DFT results

1. N–Br bond in gas-phase NBr: CCSD(T)//ωB97X-D3(BJ) (remark: not checked against measurements) bond dissociation energy at 0 K 2.02 eV
2. gas-phase dissociation SnMeI → SnMe + I: PBE0-D3(BJ)//ωB97X-D3(BJ) (remark: not checked against measurements) bond dissociation energy at 0 K 2.85 eV
3. the gas-phase dissociation Zr(OH)4 → Zr(OH)3 + OH: r2SCAN-D4//ωB97X-D3(BJ) (remark: not checked against measurements) bond dissociation energy at 0 K 5.24 eV
4. gas-phase dissociation SiCl2(NCMe) → SiCl(NCMe) + Cl, NCMe: acetonitrile: CCSD(T)//ωB97X-D3(BJ) (remark: not checked against measurements) bond dissociation energy at 0 K 4.14 eV